First-principles data

1. bare tetragonal SrTiO3(001), SrO-ended, ordered monolayer of the carboxylic acid C9H18O2 (R-COOH → RCOO* + H*, R = octyl, H* on a surface anion): optB88-vdW on rev-vdW-DF2 geometries (remark: this kind of calculation missed its lab check) preferred areal density based on per-molecule energy (3.3 versus 4.95) 3.30 molecules/nm²